With RPBE on r2SCAN geometries, we obtain for vacancy-mediated yttrium diffusion in WSi2 (space group I4/mmm, #139) (on W's site, paired with a vacancy of W) (remark: not checked against measurements; an upper bound; activation energies built on it missed their lab check) a migration barrier within the (001) plane of 5.74 eV, an upper bound on the migration barrier for three-dimensional diffusion of 8.91 eV and an E_saddle,max (solute hops) − E_min (solute–vacancy pair) of 5.52 eV.

Calculations on Mo_i diffusion in IrSi (space group Pnma, #62) (axes b < a < c) with PBEsol on r2SCAN geometries (remark: not checked against measurements) yield an energy barrier for migration parallel to [010] of 1.48 eV, a migration barrier in all three dimensions of 1.70 eV and a formation energy of the highest transition state for Mo migration, referenced to bulk Mo of 4.70 eV.